Compound	System	Functional	Remark	Result
a-In-Zn-O (cation ratio In:Zn = 1:5)	Zn atom (bonded to 4 O; 3.97 Å from the defect) at an O vacancy holding one H (charge +1; as H on metal; the missing O was bonded to 4 Zn; nearest metals Zn at 1.9 Å, Zn at 1.9 Å, Zn at 2.1 Å, Zn at 2.6 Å and Zn at 3.2 Å)	r2SCAN meta-GGA	not checked against measurements; a learned potential made the glass; without the cell's charged background, about 0.2 eV higher per unit of positive charge; with the core hole its sign may differ	initial-state chemical shift of the Zn 1s binding energy from its mean in the defect-free film 0.03 eV; initial-state Zn 1s core-level binding energy shift relative to the same atom in the defect-free structure 0.05 eV
a-In-Zn-O (cation ratio In:Zn = 1:3)	Zn atom (bonded to 4 O; 2.33 Å from the defect) at interstitial H (charge +1; as a hydroxyl; nearest metals Zn at 2.3 Å, In at 2.5 Å, In at 2.5 Å, In at 2.7 Å and In at 2.8 Å)	r2SCAN meta-GGA	not checked against measurements; a learned potential made the glass; without the cell's charged background, about 0.2 eV higher per unit of positive charge; with the core hole its sign may differ	initial-state chemical shift of the Zn 1s binding energy from its mean in the defect-free film 0.06 eV; initial-state Zn 1s core-level binding energy shift relative to the same atom in the defect-free structure 0.29 eV
amorphous In-Ga-Zn oxide (In:Ga:Zn = 3:1:2)	Zn atom (bonded to 4 O; 2.31 Å from the defect) at interstitial H (charge +1; as a hydroxyl; nearest metals Zn at 2.3 Å, Zn at 2.5 Å, Zn at 2.8 Å, Ga at 3.1 Å and Zn at 3.1 Å)	r2SCAN meta-GGA	not checked against measurements; a learned potential made the glass; without the cell's charged background, about 0.2 eV higher per unit of positive charge; with the core hole its sign may differ	initial-state chemical shift of the Zn 1s binding energy from its mean in the defect-free film 0.48 eV; initial-state Zn 1s core-level binding energy shift relative to the same atom in the defect-free structure 0.23 eV
amorphous Ga-Zn oxide (Ga:Zn = 1:2)	Zn atom (neighbours O at 1.89, 1.95, 1.95 and 2.02 Å; nearest metal Zn at 2.75 Å), defect-free, quenched sample 7	r2SCAN meta-GGA	not checked against measurements; a learned potential made the glass	initial-state chemical shift of the Zn 1s binding energy from its mean in the defect-free film 0.27 eV
amorphous In-Ga-Zn-O (In:Ga:Zn = 2:1:1)	Zn atom (bonded to 4 O; 3.64 Å from the defect) at an O vacancy holding one H (charge -1; as H on metal; the missing O was bonded to 1 In, 1 Ga and 1 Zn; nearest metals Zn at 1.5 Å, Ga at 1.8 Å, In at 2.0 Å, Ga at 2.7 Å and Zn at 3.5 Å)	r2SCAN meta-GGA	not checked against measurements; a learned potential made the glass; the structure isn't a minimum in HSE06; it may ionize in a larger cell; metals trap two of the electrons, and in HSE06 such forms are almost never as stable as charge +1; without the cell's charged background, about 0.2 eV higher per unit of positive charge; with the core hole its sign may differ	initial-state chemical shift of the Zn 1s binding energy from its mean in the defect-free film -0.18 eV; initial-state Zn 1s core-level binding energy shift relative to the same atom in the defect-free structure -0.02 eV
amorphous In-Zn oxide (In:Zn = 1:2)	Zn atom (bonded to 4 O; to 5 O without the defect; 3.26 Å from the defect) at an O vacancy (charge +2; the missing O was bonded to 2 In and 2 Zn; nearest metals In at 2.4 Å, In at 2.4 Å, Zn at 2.5 Å, Zn at 2.5 Å and Zn at 2.8 Å)	r2SCAN meta-GGA	not checked against measurements; a learned potential made the glass; includes a lasting rearrangement of the glass; without the cell's charged background, about 0.2 eV higher per unit of positive charge; with the core hole its sign may differ	initial-state chemical shift of the Zn 1s binding energy from its mean in the defect-free film -0.29 eV; initial-state Zn 1s core-level binding energy shift relative to the same atom in the defect-free structure -0.14 eV
amorphous In-Ga-Zn-O (In:Ga:Zn = 1:2:1)	Zn atom (bonded to 4 O; 3.28 Å from the defect) at interstitial H (charge -1; as H on metal; nearest metals Ga at 1.6 Å, Ga at 2.7 Å, Zn at 2.7 Å, Zn at 3.0 Å and Zn at 3.3 Å)	r2SCAN meta-GGA	not checked against measurements; a learned potential made the glass; usually not the lowest form at this charge; without the cell's charged background, about 0.2 eV higher per unit of positive charge; with the core hole its sign may differ	initial-state chemical shift of the Zn 1s binding energy from its mean in the defect-free film 0.14 eV; initial-state Zn 1s core-level binding energy shift relative to the same atom in the defect-free structure -0.17 eV
amorphous In-Ga-Zn-O (In:Ga:Zn = 1:3:6)	Zn atom (bonded to 4 O; 3.07 Å from the defect) at an O vacancy holding one H (charge -1; as H on metal; the missing O was bonded to 1 In, 1 Ga and 2 Zn; nearest metals Zn at 1.6 Å, Zn at 1.8 Å, Ga at 2.2 Å, In at 2.3 Å and Zn at 2.6 Å)	r2SCAN meta-GGA	not checked against measurements; a learned potential made the glass; it may ionize in a larger cell; metals trap two of the electrons, and in HSE06 such forms are almost never as stable as charge +1; without the cell's charged background, about 0.2 eV higher per unit of positive charge; with the core hole its sign may differ	initial-state chemical shift of the Zn 1s binding energy from its mean in the defect-free film -0.29 eV; initial-state Zn 1s core-level binding energy shift relative to the same atom in the defect-free structure -0.02 eV